Computed values

DFT (PBE) gives AlBiO2Te (I4mm) an average volume per atom of 19.8 Å³ per atom.

HSE06@PBE predicts that CaMg2Sb2 (P-3m1) (on the lattice of CaMg2Bi2) has a theoretical Eg of 1.47 eV.

DFT (PBE) gives Sr2RuBiO6 (P4/mmm) an average DOS within approximately ±0.2 eV of the Fermi level of 0.359 states/eV per atom and a spin polarisation of the electronic states near the Fermi level of -62.03 %.

revTPSS gives B1 yttrium(III) nitride (remark: doubtful: it includes the strain energy of another functional's geometry) an E_f of -1.82 eV atom⁻¹. Experiment gives YN (Fm-3m) a formation enthalpy of -299.2 kJ/mol, or -1.551 eV/atom (cubic, 298 K).

HSE06 hybrid DFT predicts that Zn5S4Te (I-4m2) has a theoretical Eg of 1.94 eV.

DFT (PBEsol) gives NbMoN2 (P3m1) a calculated density of 8.855 g cm⁻³, a ⟨dNN⟩ of 2.179 angstrom, an a of 2.867 angstrom, a cell length c of 17.14 angstrom and a mean distance d_avg of the 6 nearest atoms from the Nb site of 2.207 angstrom.

r2SCAN meta-GGA gives MgCdSn2O6 (R3) (+4.5% uniaxial strain along [0001], other dimensions held) a me* of 0.25 m_0.

MACE-MPA-0 (machine-learned potential) gives IrSnO4 (Cmmm) (+1% biaxial strain in the (100) plane) an average volume per atom of 12.1 Å³ per atom.

revPBE gives Al2PSb (R3m) (-3% uniaxial strain along [0001]) (remark: doubtful: the differences between the cells may be largely numerical noise or rounding) a me* of 0.16 m_0.

DFT (PBEsol) predicts that Ni4N (tetranickel nitride) (P-43m) has a calculated density of 8.013 g cm⁻³, a ⟨dNN⟩ of 1.733 angstrom, an a of 3.722 angstrom and an average distance from the Ni site to its first coordination shell of 1.733 angstrom.

RPBE+U predicts that Rb2CuSbBr6 (P-3m1) (on the lattice of Rb2CuSbCl6) has a theoretical minimum vertical band gap of 2.037 eV.

SevenNet-0 (machine-learned potential) gives Cs3TaNb2O9 (Cmmm) (remark: without LO-TO splitting) a highest Γ-point phonon frequency of 736 cm^-1.

DFT-LDA gives Al3As2Sb (Cm) (+1% biaxial strain in the (001) plane) an average volume per atom of 24.8 Å³ per atom.

MACE-MPA-0 (machine-learned potential) predicts that Ni4Bi3Sb (P-3m1) (P-3m1 order with 50% unlike pairs) has an average volume per atom of 19.4 Å³ per atom.

DFT (PBEsol) gives a sheet of Ti2Sn2S7Se (+3.2% uniaxial strain along a shortest lattice vector) an in-plane strain perpendicular to the loading direction of -1.068 %.

AM05 gives LaAlGe (lanthanum aluminum germanide) (I41md) an average DOS within approximately ±0.2 eV of the Fermi level of 0.181 states/eV per atom.